Simulation summary

According to B2GP-PLYP-D3(BJ)//ωB97X-D3(BJ), the gas-phase dissociative ionization e⁻ + CH3CO → CMe⁺ + O + 2 e⁻ (parent molecule: acetyl radical) (remark: not checked against measurements) has a reaction threshold energy from thermochemistry at 0 K of 16.31 eV. According to LDA on PBEsol geometries, disorder due to antisite defects in RhSi (Pnma, #62) (long-range order parameter 0.76, where 1 is ordered and 0 random) (remark: the lattice partly rebuilt itself on relaxing; a cell changed shape, which a film might not allow) has a density of states at the Fermi level of 0.38 states/(eV atom) and an energy per atom relative to the perfect crystal of 0.226 eV atom⁻¹.